Computed values

Within DD-RSH-CAM, Si_S in stibnite Sb2S3 (Pnma) (substitutional on Wyckoff letter c (multiplicity 4), antimony coordination number 3, mean neighbour distance 2.75 Å) is found to have a dNN(Si–S) at q = +4 of 2.14 angstrom, a distance of the Si atom from the lattice site, charge +4 of 2.36 angstrom, a dNN(Si–S) at q = 0 of 2.25 angstrom, a distance of the Si atom from the lattice site, charge 0 of 0.67 angstrom, a dNN(Si–Sb) at q = -2 of 2.64 angstrom and a distance of the Si atom from the lattice site, charge -2 of 0.25 angstrom.
Within PBEsol on HSE06 geometries, Al on In's site next to N on O's site in bixbyite In2O3 (Ia-3) (charge +2, spin 1/2, on the In site with 6 O at a mean 2.19 Å, about C1 symmetry, nucleus: N with 1 O at 1.37 Å, 1 Al at 1.91 Å and 1 In at 2.53 Å, part of the defect and with the most spin) is found to have a ¹⁴N Fermi contact hyperfine constant of 18.4 MHz, a dipolar hyperfine coupling T of ¹⁴N (A∥ = A_iso + 2T) of 31.4 MHz, a ¹⁴N nuclear quadrupole coupling constant of -5.41 MHz and a spin density integrated over the atom's Voronoi cell of 0.644 electrons.
Within DFT-PBEsol, random vacancies on the Si sublattice of cubic Ni3Si (Pm-3m) (23% of Si sites or 5.8 defects per 100 total sites, initial magnetic moments parallel) is found to have a density of 8.09 g/cm^3 and a volume change relative to the perfect crystal with the same number of lattice sites (uncertainty at least 0.5 percentage points) of -2.0 %.
Within DFT-PBEsol, the band of the O-H stretch of OH bonded to Hf (one mode per cell) at the reacting site before the step O-H* + Hf(OMe)4 → O-Hf(OMe)3* + MeOH on hydroxylated monoclinic HfO2(-111) slab carrying 2.3 bridging and 2.3 terminal OH groups per square nanometer (cell area 1.3 nm²) (remark: not checked against measurements) is found to have an IR band intensity per simulation cell (electric field along the surface normal) of 10 km/mol.